Crystal, Symmetry, Case, Theory, Remark, Result
the gas-phase dissociative ionization e⁻ + Si(nBu)F3 → Si(nBu)F2⁺ + F + 2 e⁻, -, -, B2GP-PLYP-D3(BJ)//ωB97X-D3(BJ), not checked against measurements, thermochemical threshold energy at 0 K 13.97 eV
"amorphous multicomponent oxide with In, Ga and Zn cations in a mole ratio of 1:4:1", -, "O atom (bonded to 2 In and 2 Ga; 3.42 Å from the defect) at an O vacancy (charge +2; the missing O was bonded to 1 In and 2 Ga; nearest metals In at 2.2 Å, Ga at 2.7 Å, Ga at 2.8 Å, In at 3.3 Å and Ga at 3.5 Å)", r2SCAN, such values missed their lab check; a learned potential made the glass, quadrupole coupling C_Q of ¹⁷O 1.57 MHz; field-gradient asymmetry η 0.83
gas-phase reaction [Sc(tBu)3]2 → 2 Sc(tBu)3, -, -, a collision-limit estimate on PBE0-D3(BJ), "not checked against measurements; the functionals disagree widely; a species has a lower, rearranged form", log10 of an upper bound on the high-pressure rate constant in s⁻¹ (200 °C) 10.3; log10 of an upper bound on the high-pressure rate constant in s⁻¹ (300 °C) 12.3
C, Fd-3m, "In on C's site, in the growth that favours it most, with chemical potentials relative to the elements of 0 eV for In and 0.12 eV for C", r2SCAN with HSE06 band edges, not converged with the cell's size; an unsure finite-size correction; not checked against measurements, formation energy with Fermi level at valence band top (charge +2) 14.30 eV
V_O in amorphous In-Zn-O (In:Zn = 1:3 at. ratio), -, "average over 4 sites, each O site surrounded by 2 In + 2 Zn", HSE06, a learned potential made the glass; not checked against measurements, "lowest single-hop barrier (charge +2, the vacancy moves) 1.04 eV"
polar orthorhombic (Pca21) ZrO2 with Gd on 6.25% of the cation sites and compensating vacancies on 1.56% of the O sites, -, "one Zr30Gd2O63 quasi-random supercell as a single-domain (001) film, equibiaxial strain of -1%, Voigt axes set with 1 on the long axis and 3 on the polarization vector counted from the fluorite structure", LDA, not checked against measurements; functionals disagree widely, piezoelectric constant e33 0.80 C/m²
"Se–Ir pair (neutral atoms, isolated)", -, "pair energy minus the sum of the isolated-atom energies, lowest state found", scalar-relativistic LDA, not checked against measurements, interaction energy (0.35 Å apart) 8933.1 eV; interaction energy (0.4 Å apart) 6120.4 eV; interaction energy (0.45 Å apart) 4317.4 eV; interaction energy (0.5 Å apart) 3082.9 eV; interaction energy (0.6 Å apart) 1609.4 eV; interaction energy (0.7 Å apart) 900.2 eV
TlCu4Se3, "P4/mmm, #123", r2SCAN-relaxed structure, HSE06 + Boltzmann transport with a constant relaxation time, the same calculation in r2SCAN missed its lab check on Hall coefficients for a constant mean free path; the mean Hall coefficient's sign depends on the scattering that is assumed; so anisotropic that a polycrystal's value can lie far from the mean, ordinary weak-field Hall coefficient at 295 K (negative if electron-like) (field along a) -2.84 ×10⁻¹⁰ m³/C; ordinary weak-field Hall coefficient at 295 K (negative if electron-like) (field along c) 3.12 ×10⁻¹⁰ m³/C; ordinary weak-field Hall coefficient at 295 K (negative if electron-like) (averaged over directions) -0.852 ×10⁻¹⁰ m³/C
bare Ru(0001), -, "reaction C5H7O2* + NH3 → Hacac + NH2* at a full inhibitor layer of acetylacetone (enol) (bound by Hacac → C5H7O2* + ½ H2; 2.5 per nm²), 1.57 nm² cell, gas at 10 Pa", transition-state theory on optB88-vdW//r2SCAN+rVV10, r2SCAN+rVV10 missed its lab check on layers' densities and losses, Arrhenius activation energy of desorption of the gaseous product (250 °C) 0.85 eV; log10 of the rate constant of desorption of the gaseous product in s⁻¹ (250 °C) 11.7
loss of NO from Ir(CO)2(NO) to give Ir(CO)2 in the gas phase, -, -, r2SCAN-D4//ωB97X-D3(BJ), not checked against measurements, bond dissociation energy at 0 K 2.59 eV
a-SiOCN containing 11 at.% H (Si40O40N18C10H14 cell), -, "one N2 molecule, most stable site in a single supercell, center 2.97 Å from the nearest unperturbed host atom, shortest guest–host distance d(N–H) = 2.47 Å", rev-vdW-DF2 on r2SCAN+rVV10 geometries, "not checked against measurements; the glass is a bond-switching model; for the intact gas, which may also react with the glass", "solution energy (from the free gas, negative if bound) -0.29 eV"
gas-phase reaction LaCp2(NiPr2) → LaCp2 + NiPr2, -, -, PBE0-D3(BJ), -, La-N distance to the leaving ligand in the reactant 2.293 Å; total Wiberg-Mayer bond order to the leaving ligand 0.90; relaxed force constant of the bond that breaks 169 N/m; Bader charge on the leaving ligand in the reactant -0.65 e; electronic dissociation energy to unrelaxed fragments 360 kJ/mol
amorphous InGaZnO4, -, "O atom (bonded to 2 Ga and 1 Zn; 2.57 Å from the defect) at interstitial H (charge -1; as a hydroxyl; nearest metals Zn at 2.3 Å, Zn at 2.5 Å, Ga at 2.6 Å, Zn at 2.6 Å and Ga at 2.7 Å)", r2SCAN, "not checked against measurements; a learned potential made the glass; metals trap two of the electrons, and in HSE06 such forms are almost never as stable as charge +1; without the cell's charged background, about 0.2 eV higher per unit of positive charge; with the core hole its sign may differ", initial-state O 1s binding-energy shift (relative to its element's mean in the defect-free film) 0.40 eV; initial-state O 1s binding-energy shift (relative to the same atom without the defect) 0.29 eV
gas-phase DEA reaction TiBr3 + e⁻ → TiBr2⁻ + Br, -, -, r2SCAN-D4//ωB97X-D3(BJ), not checked against measurements; a ground state's spin is unsure, thermochemical threshold energy at 0 K 2.48 eV
amorphous In-Ga-Zn oxide (In:Ga:Zn = 1:3:6), -, "Ga atom (bonded to 4 O; 2.70 Å from the defect) at interstitial H (charge -1; as H on metal; nearest metals Ga at 1.6 Å, Zn at 1.9 Å, Zn at 2.6 Å, Ga at 2.7 Å and Ga at 3.1 Å)", HSE06 on r2SCAN geometries, such values missed their lab check; a learned potential made the glass; usually not the lowest form at this charge, quadrupole coupling C_Q of ⁷¹Ga -10.7 MHz
elemental silicon, -, "carbon–hydrogen complex (C_i–H_i), total magnetic moment 1 μB for q = 0 and 0 μB for q = -1", DD-r2SCAN, such values missed their lab check, "relaxation energy (charge 0, from the geometry of charge -1) 0.23 eV; Huang Rhys factor (charge 0, from the geometry of charge -1) 12; effective phonon energy (charge 0, along the 0/-1 configuration coordinate) 19 meV; relaxation energy (charge -1, from the geometry of charge 0) 0.15 eV; Huang Rhys factor (charge -1, from the geometry of charge 0) 8.7; effective phonon energy (charge -1, along the 0/-1 configuration coordinate) 18 meV"